Computed values

Within r2SCAN0, Bi2CdS4 (space group C2/m, no. 12) is found to have a calculated direct band gap of 3.21 eV.